Compound; Symmetry; Case; Theory; Remark; Result
Mg₂ScZn; I4/mmm, no. 139; (100) face, t_film = 11.3 Å; r2SCAN; -; "mean distance to the nearest neighbour 2.874 Å; distance between the film's outermost nuclei 9.231 Å; shortest distance between two atoms 2.767 Å"
Mg₂Au₉Zn; P4/mmm, no. 123; -; LDA; doubtful; density of states within about 0.4 eV of the Fermi level 0.292 states/eV per atom
Au₂SnBi; P6̄m2, no. 187; point defect Pb_Bi, 1 in every 8 substituted; HSE06; -; substitution energy -0.05 eV
potassium trifluoromanganate (KMnF₃); -; film, in (100) orientation,, film thickness ~9 Å; HSE12; not the ground state; ionization energy 6.03 eV
PbFe2SnO6; Pmn21; (110) surface, 8.9 Å film; PBEsol; not the ground state; "mean distance to the nearest neighbour 1.921 Å; distance between the film's outermost nuclei 9.883 Å; shortest distance between two atoms 1.745 Å"
InN; F-43m; Ru substituting for In, 1 in 16; PBEsol; -; theoretical gap between filled and empty levels 0.000 eV
Pt₂Pd₅Al; Pbam, no. 55; neutral point defect Nᵢ, 32-site supercell, all Δμ = 0 relative to the elemental phases; PBEsol; -; formation energy 1.88 eV
CsRhSeS; R3m, no. 160; -; PBEsol+DMFT; -; "largest lasting moment of a d shell in the paramagnet 0.000 μB; largest instantaneous moment of a d shell 1.172 μB"
Y₅S₆; C2/m, no. 12; neutral point defect V_Y (site 2 of 3), 33-site supercell, μ_S at the S-rich limit; r²SCAN+SOC; doubtful: it includes the strain energy of another functional's geometry; formation energy -3.01 eV
Hf₂Zr₅TaON₇; P1, no. 1; dopants close together; PET-OMat-S (machine-learned potential); -; interaction energy of the pair (negative for attraction) 0.142 eV
Sr5Ga9; R-3m; Y substituting for Sr (16-fold site), 1 in 10; r2SCAN; -; density of states within about 0.4 eV of the Fermi level 0.347 states/eV per atom
MnNi₂Zn; Fm3̄m, no. 225; -; r²SCAN+rVV10; -; "density of states within about 0.2 eV of the Fermi level 0.290 states/eV per atom; mean Fermi velocity 6.971 10⁵ m/s; spin polarisation near the Fermi level 10.11 %; largest spin moment on one atom 3.705 μB"